Calculated properties

Compound, Symmetry, System, Theory, Remark, E_f [eV]
Hf4SiCN2, "C2/m, no. 12", "C_{i}^× defect, 24-atom cell, from the pure elements", PBE, -, 0.8
Ta3NbSi4C8, "P3m1, no. 156", "V_{Ta}^× defect (site 1 of 3), 48-atom cell, from the pure elements", r2SCAN, doubtful: it includes the strain energy of another functional's geometry, 4.5
beta-Si3N4, P63/m, "neutral Si vacancy, 28-atom cell, N-rich", PBEsol, doubtful: it includes the strain energy of another functional's geometry, 8.9
low cristobalite (SiO2), -, "H_{i}^× defect, 24-atom cell, Si-rich", PET-OMat-S (machine-learned potential), -, 2.4
AgZn2InSe4, "P1, no. 1", "V_{In}^× defect, 32-atom cell, from the pure elements", PBE, -, 2.8
Ag2InSn, "P4/mmm, no. 123", "V_{In}^× defect, 32-atom cell, from the pure elements", LDA, doubtful: it includes the strain energy of another functional's geometry, 0.6
Ga5AlN4P2, P3m1, "neutral Al-on-P antisite (next to 4 Ga), 36-atom cell, from the pure elements", PET-OMAD-S (machine-learned potential), -, 1.9
CoAl2O4, "Fd-3m, no. 227", "V_{Co}^× defect, 28-atom cell, from the pure elements", AM05, doubtful: it includes the strain energy of another functional's geometry, 1.7